When monoclinic Hf0.5Zr0.5O2 (P21/c) alloyed with Al and Ta at 3.12% and 3.12% of the metal sites, respectively (no applied stress, one SQS realization with cell contents Hf15Zr15AlTaO64) is calculated with LDA (remark: not checked against measurements), the smallest pseudocubic lattice constant is 5.051 Å, the intermediate pseudocubic lattice parameter is 5.137 Å and the largest pseudocubic lattice parameter is 5.224 Å.